a free-standing (100) film of 6 cation layers cut from body-centred tetragonal (P42/mnm) ZnO, indexed on a 5.5 × 5.5 × 3.3 Å cell, 2×1 cell, with 4 H2O taken up on each face per 36 Å² cell / r²SCAN+rVV10 (remark: not checked against measurements) / mean bond length of surface oxygen with 3 cation neighbours: 1.92 angstrom / average q_Bader of surface O bound to 3 cations: -1.27 e / mean bond length of surface oxygen with 4 cation neighbours: 1.98 angstrom / average q_Bader of surface O bound to 4 cations: -1.27 e / mean cation–OH bond distance for 1-fold coordinated OH at the surface: 1.94 angstrom / mean net Bader charge of OH attached to 1 cation at the surface: -0.67 e